Computed values

r2SCANh predicts that CaAlB3O7 (space group Cmme) has a ΔH$_f$ of -3.0 eV/atom. r2SCAN+rVV10 gives KZnBi (space group P$\bar{6}$m2, No. 187) a ΔH$_f$ of -0.4 eV/atom.